First-principles data

Within r2SCAN, an O atom (bonded to 1 In and 2 Ga at 1.83 to 2.35 Å) in amorphous InGaZnO4 generated with a cooling rate of 3 K/ps (defect-free, quenched sample 4) (remark: such values missed their lab check; a learned potential made the glass) is found to have a quadrupole coupling C_Q of ¹⁷O of 5.56 MHz and a field-gradient asymmetry η of 0.20.